First-principles data

compound & space group & case & theory & remark & result & experiment \\
\hline
HfV6Te8 & P-3m1 & - & r²SCAN+rVV10 & - & shear modulus 38 GPa; Young's modulus 96 GPa & - \\
V2O5 & P21/m & - & r²SCAN+rVV10 & - & shear modulus 37 GPa; Young's modulus 93 GPa & - \\
LiScRhSb & F-43m & - & DFT (r2SCAN) & - & energy of formation -0.94 eV/atom & - \\
LiMg3BiTe2 & Pmn21 & - & r²SCAN+rVV10 & - & volume 30.2 Å³/atom & - \\
InAlNbSe5 & P1 & - & r²SCAN+rVV10 & - & energy of formation -0.86 eV/atom & - \\
Bi6IrO12 & P-1 & - & DFT (r2SCAN) & - & largest atomic moment 1.00 μB; magnetisation 0.00 T; lead of parallel spins over the best other order -56 meV per magnetic atom & - \\
La2CeTh4O13 & P1 & - & DFT (r2SCAN) & - & net moment 0.00 μB/atom & - \\
NiPdO3 & R-3 & start: r²SCAN & spin-polarised G0W0 from r²SCAN & - & margin from the conduction edge up to the lowest empty d level by G0W0 from r2SCAN 0.00 eV & - \\
NiCuAuSe & Immm & without spin polarization & r²SCAN+rVV10 & - & density 11.15 g/cm³; cohesive energy 4.03 eV/atom; states at Fermi level 0.435 per eV per atom & - \\
CrB2 & P63/mmc & - & DFT (r2SCAN) & - & density 5.23 g/cm³; energy above competing phases 22 meV/atom; cohesive energy 5.62 eV/atom; states at Fermi level 0.32 per eV per atom & CrB2 (P6/mmm): density = 5.15 g/cm³ \\
rutile FeF2 & - & - & r²SCAN+U & - & density 4.24 g/cm³; energy above competing phases -193 meV/atom & density = 4.28 g/cm³ (rutile) \\
Al2O2(CO3) & Pbam & - & r²SCAN+rVV10 & - & volume 9.1 Å³/atom & - \\
Hf2Ti6MnB18 & R-3m & - & DFT (r2SCAN) & - & bulk modulus 246 GPa & - \\
ZrGeO4 & I41/a & - & DFT (r2SCAN) & - & net moment 0.00 μB/atom & - \\
FeNi2Ge3 & Pnma & (031) surface & DFT-PBEsol & - & surface energy 1.60 J/m2 & - \\
Nb5B3 & Cmcm & - & DFT (r2SCAN) & - & density 7.90 g/cm³; energy above competing phases 35 meV/atom; cohesive energy 6.98 eV/atom; states at Fermi level 0.51 per eV per atom & - \\
Nb3Mn & Cmmm & - & DFT (r2SCAN) & - & density 8.10 g/cm³; energy above competing phases 30 meV/atom; cohesive energy 5.62 eV/atom; states at Fermi level 0.86 per eV per atom & - \\
FeCoP & Pnma & - & DFT (r2SCAN) & - & energy of formation -0.43 eV/atom & - \\
ordered In0.2Al0.8As & I-4 & - & r²SCAN+rVV10 & - & energy of formation -0.56 eV/atom & - \\
MnNbP2O6 & P-1 & - & r²SCAN+U+rVV10 & the magnetic order is undecided & largest atomic moment 4.24 μB; lead of parallel spins over the best other order -11 meV per magnetic atom & - \\
MgMn4Ge3 & P4mm & - & DFT (r2SCAN) & - & largest atomic moment 4.05 μB; magnetisation 0.00 T; size of the spin polarisation at Fermi level 4 %; lead of parallel spins over the best other order -64 meV per magnetic atom & - \\
Ag2MgZrO4 & P2/m & - & DFT (r2SCAN) & - & shear modulus 37 GPa; Young's modulus 101 GPa & - \\
TcRu3 & Pmm2 & - & DFT (r2SCAN) & - & shear modulus 206 GPa; Young's modulus 514 GPa & - \\
La2Y2Te7 & C2/m & without spin polarization & r²SCAN+rVV10 & - & volume 31.1 Å³/atom & - \\
Cr2IrSe5 & P-1 & - & r²SCAN+rVV10 & - & density 7.17 g/cm³; cohesive energy 4.17 eV/atom; states at Fermi level 0.378 per eV per atom & - \\
Rb2PdCr2Se4 & Fmmm & - & a test of r²SCAN+rVV10's magnetic order (no splitting calculated) & not an altermagnet & mean altermagnetic splitting in HSE06 0.000 eV & - \\
Mg2Si2(BF4)3F9 & P3 & - & DFT (r2SCAN) & - & net moment 0.00 μB/atom & - \\
Heusler Fe2TiAl (110) & - & - & DFT (r2SCAN) & - & work function 4.49 eV & - \\
CoWO3(BO3) & P-1 & - & r²SCAN+U & - & volume 11.0 Å³/atom & - \\
Sc3NbO & Pm-3m & - & DFT (r2SCAN) & - & net moment 0.21 μB/atom & - \\
Th3As4 & I-43d & without spin polarization & r²SCAN+rVV10 & - & energy of formation -1.57 eV/atom & - \\
U5Co3Ni & P3m1 & - & DFT (r2SCAN) & - & density 16.99 g/cm³; energy above competing phases 108 meV/atom; cohesive energy 5.22 eV/atom; states at Fermi level 1.00 per eV per atom & - \\